Crystal  System  Functional  Remark  E_def,surf [eV]  Adsorbate contribution to the deformation energy [eV]  Interaction energy between the distorted adsorbate and distorted surface [eV]  ΔEc,nl on adsorption (nonlocal dispersion term) [eV]
EtSH adsorbed on bare monoclinic HfO2(001)  not dissociated, surface concentration 0.95E14 cm-2  r2SCAN+rVV10  the surface is metastable, as it has a lower form; at best metastable, as a reacted form is lower in r2SCAN+rVV10  0.19  0.05  -1.52  -0.31
Te(SiMe3)2 adsorbed on α-cristobalite SiO2(101) with 4.9 single silanols per nm²  not dissociated, surface concentration 0.61E14 cm-2  r2SCAN+rVV10  -  0.12  0.02  -1.00  -0.49
Ni(EtCp)2 adsorbed on hydroxylated α-Al2O3(0001), with 15.3 bridging OH per nm²  coverage 0.73 per nm², intact  r2SCAN+rVV10  -  0.02  0.04  -1.05  -0.63
B2H6 adsorption on Si(100)-2×1 with a single Cl on each atom of every dimer  not dissociated, surface concentration 0.85E14 cm-2  r2SCAN+rVV10  -  0.00  0.00  -0.19  -0.12
SiMe2(OMe)2 adsorbed on bare Cu(111)  not dissociated, surface concentration 1.14E14 cm-2  r2SCAN+rVV10  -  0.06  0.20  -1.09  -0.57